Computed values

Ba3P6O6N8 [P-3], interstitial N / r2SCAN with HSE06 band edges (remark: further charges may be stable) / (3+/2+) thermodynamic transition level above the valence band edge: 0.62 eV
kyanite (Al₂O₅Si), vanadium atom occupying an Al lattice site, crystallographic site 2i, (x, y, z) = (0.45, 0.7, 0.7) / r2SCAN with HSE06 band edges / photoluminescence linewidth at 300 K for recombination of a conduction-band electron with the defect in charge state +1: 0.79 eV
Cs2Hg2NiBr8 [C2/m] / r2SCAN+U+rVV10 / energy above the convex hull: 49 meV per atom / density: 5.26 g/cm³ / heat of formation with spin-orbit effects included: -1.019 eV per atom
Ba₄NaO₁₂Sb₃ [No. 229], point defect Mn_{Sb}, in the growth regime where the defect forms most readily / r2SCAN with HSE06 band edges / formation energy at the VBM for charge state +2: -0.06 eV / formation energy at the VBM for charge state +1: 0.34 eV / formation energy at the VBM for charge state 0: 1.49 eV / formation energy at the VBM for charge state -1: 3.24 eV